DFT results

We ran r²SCAN+rVV10 on a surface O atom (bonded to Si, and to Sb of the adsorbate; 0.4 Å below the adsorbate-free surface's top heavy atom) beside the adsorbed product of the step O-H* + SbI3 → O-SbI2* + HI on α-cristobalite SiO2(101) with 4.9 single silanols per nm² (coverage 0.61 per nm²) (remark: the product may have lower forms) and found that its internuclear distance of the oxygen-silicon bond is 1.60 angstrom and its d(O–Sb_ads) is 1.94 angstrom.